Calculated properties

Compound	Symmetry	Method	Result
Y5Rh2Ag	No. 140	r2SCAN	interband imaginary permittivity ε″ at 0.5 eV 65; interband imaginary permittivity ε″ at 0.75 eV 51; interband imaginary permittivity ε″ at 1 eV 45; interband imaginary permittivity ε″ at 1.25 eV 33; interband imaginary permittivity ε″ at 1.5 eV 23; interband imaginary permittivity ε″ at 2 eV 16
La2ZrIr4Ge3	No. 115	r2SCAN	interband imaginary permittivity ε″ at 3 eV 17; interband imaginary permittivity ε″ at 5 eV 11
BaSrMgAg	No. 216	r2SCAN	interband imaginary permittivity ε″ at 0.5 eV 78; interband imaginary permittivity ε″ at 0.75 eV 30; interband imaginary permittivity ε″ at 1 eV 10; interband imaginary permittivity ε″ at 1.25 eV 6.0; interband imaginary permittivity ε″ at 1.5 eV 5.4; interband imaginary permittivity ε″ at 2 eV 7.4
CeCo2As2	No. 139	r2SCAN	interband imaginary permittivity ε″ at 0.5 eV 49; interband imaginary permittivity ε″ at 0.75 eV 44; interband imaginary permittivity ε″ at 1 eV 32; interband imaginary permittivity ε″ at 1.25 eV 27; interband imaginary permittivity ε″ at 1.5 eV 23; interband imaginary permittivity ε″ at 2 eV 17
Ca2PdAu3Ga4	P-4m2	r2SCAN	interband imaginary permittivity ε″ at 0.5 eV 87; interband imaginary permittivity ε″ at 0.75 eV 74; interband imaginary permittivity ε″ at 1 eV 43; interband imaginary permittivity ε″ at 1.25 eV 25; interband imaginary permittivity ε″ at 1.5 eV 20; interband imaginary permittivity ε″ at 2 eV 14
Al5Ge	No. 65	r2SCAN	interband imaginary permittivity ε″ at 0.5 eV 193; interband imaginary permittivity ε″ at 0.75 eV 107; interband imaginary permittivity ε″ at 1 eV 77; interband imaginary permittivity ε″ at 1.25 eV 51; interband imaginary permittivity ε″ at 1.5 eV 42; interband imaginary permittivity ε″ at 2 eV 30
Y2Ir4Ge3Si	No. 115	r2SCAN	interband imaginary permittivity ε″ at 0.5 eV 44; interband imaginary permittivity ε″ at 0.75 eV 31; interband imaginary permittivity ε″ at 1 eV 45; interband imaginary permittivity ε″ at 1.25 eV 28; interband imaginary permittivity ε″ at 1.5 eV 19; interband imaginary permittivity ε″ at 2 eV 15
MgPt3Zn2	Cmmm	r2SCAN	interband imaginary permittivity ε″ at 3 eV 10; interband imaginary permittivity ε″ at 5 eV 6.5
TiNbFeCo	No. 216	r2SCAN	interband imaginary permittivity ε″ at 0.5 eV 77; interband imaginary permittivity ε″ at 0.75 eV 32; interband imaginary permittivity ε″ at 1 eV 22; interband imaginary permittivity ε″ at 1.25 eV 22; interband imaginary permittivity ε″ at 1.5 eV 27; interband imaginary permittivity ε″ at 2 eV 26
HfCu6Ga6	No. 71	r2SCAN	interband imaginary permittivity ε″ at 3 eV 25; interband imaginary permittivity ε″ at 5 eV 8.2
Mg2Rh3Ge	P-3m1	r2SCAN	interband imaginary permittivity ε″ at 0.5 eV 29; interband imaginary permittivity ε″ at 0.75 eV 29; interband imaginary permittivity ε″ at 1 eV 24; interband imaginary permittivity ε″ at 1.25 eV 23; interband imaginary permittivity ε″ at 1.5 eV 22; interband imaginary permittivity ε″ at 2 eV 17
BaCaPd	No. 51	r2SCAN+rVV10	interband imaginary permittivity ε″ at 0.5 eV 60; interband imaginary permittivity ε″ at 0.75 eV 42; interband imaginary permittivity ε″ at 1 eV 30; interband imaginary permittivity ε″ at 1.25 eV 25; interband imaginary permittivity ε″ at 1.5 eV 17; interband imaginary permittivity ε″ at 2 eV 9.6